DFT-PBEsol gives a (110)-oriented surface of monoclinic Ti2In2O7 in C2/m, No. 12 (10.4 Å film) an EA of 4.25 eV. DFT-r2SCAN gives neutral V_{Se} (site 1 of 3) in monoclinic Nb2PtSe6 in C2/m, No. 12 (27-atom cell) an electronic density of states near the Fermi level (within about 0.4 eV) of 0.296 states/eV per atom. PET-OMat-S (machine-learned potential) predicts that a (10-10)-oriented surface of hexagonal Ni3Ba in P63/mmc, No. 194 (10.6 Å film) has a surface energy per unit area of 1.30 J/m². rev-vdW-DF2 predicts that monoclinic TeSePtS6 in Cm, No. 8 (remark: doubtful: it relaxed to a cell whose proportions differ from the given one's by over 8%) has a formation enthalpy of -0.11 eV atom⁻¹. N12 gives tetragonal InNa4Br5 in I4/m, No. 87 a mh* (harmonic average over directions) of 0.584 m_0. DFT-r2SCAN predicts that a (110)-oriented surface of cubic GaFeRuHf in F-43m, No. 216 (4.3 Å film) has a net magnetization of 0.62 μB per atom. MACE-MPA-0 (machine-learned potential) predicts that a (100)-oriented surface of tetragonal ZnScMg2 in I4/mmm, No. 139 (6.8 Å film) has a surface energy per unit area of 0.97 J/m². DFT-HSE06 predicts that I_{S} (site 3 of 3) in monoclinic Ag4Rb2S3 in C2/m, No. 12 (1 in 12) (remark: doubtful: it includes the strain energy of another functional's geometry) has a substitutional energy of 0.66 eV.